Calculated properties

| Compound | Case | Method | Remark | EB(C 1s) (adsorbate-free surface E_vac = 0, calibrated to one experimental line) [eV] |
|---|---|---|---|---|
| F-terminated monoclinic HfO2(001) (7.6 bridging F/nm²) | C atom (bonded to 3 H and Si; one of 2 alike) of intact adsorbed SiMe2(NMe2)2, adsorbate coverage of 0.95 per nm² | PBEsol ΔSCF on r²SCAN+rVV10 geometries | its lab check passed, but had no case like this; one of several forms of this termination; the surface is metastable, as it has a lower form | 289.96 |